Formula, Symmetry, Case, Functional, Remark, CBM effective mass [m₀]
Al₆Si₅, R3̄c, "uniaxial ε_[0001] = +2%, ε⊥ = 0", TPSS, -, 0.23
AlGa₄P₅, R3m, -, DFT-r2SCAN, -, 0.35
WHgF₆, R3̄m, -, DFT-PBEsol, doubtful, 6.06
Al7P4Sb3, R3, "-3% biaxial strain in the (11-20) plane, other dimensions held", DFT-HSE06, -, 0.30
Cd₂SiGeO₆, R3̄, "R3̄ ordered phase, 100% dissimilar pairs", DFT-PBEsol, -, 0.23
Li₂HAsS₄, P1, -, DFT (LDA), -, 0.95
Ga2AlP3, Cm, +2% biaxial strain in the (010) plane, mBJ, -, 0.33
Zn3Se2Te, P31m, -, N12, -, 0.11